Calculated properties

| compound | case | theory | remark | average binding energy per F with μ_F = E(HF, g) − ½ E(H2, g), negative if exothermic [eV] |
|---|---|---|---|---|
| layer of atomic F on the Mo/Si-terminated tetragonal MoSi2(110) surface | 5.6 fluorine atoms per square nanometer | BEEF-vdW on rescaled rev-vdW-DF2 geometries | the same calculation in rev-vdW-DF2 missed its lab check on pure metals | -0.97 |
| atomic F adsorbed as a layer on the Si-terminated (10-12) face of TaSi2 | 4.9 fluorine atoms per square nanometer | RPBE on rescaled rev-vdW-DF2 geometries | the same calculation in rev-vdW-DF2 missed its lab check on pure metals | -1.04 |